With r2SCAN+rVV10, we obtain for an adsorbed W monomer on compressively strained Ru(0001) (3%, biaxial) (remark: this method missed its lab check on metal adatoms) an adsorption energy from the free atom (negative if bound) of -6.537 eV.
Calculations on a free-standing (001) film of 8 cation layers cut from polar orthorhombic (Pca21) HfO2 (polar axis c, bare, faces named by its polarization as cut) with r2SCAN+rVV10 (remark: this method missed its lab check; the film left that phase as it relaxed, and what it became depends on the search) yield a change from the bulk in the spacing between cation layers 7 and 8 (counted from the polarization's positive face) of 4.5 %.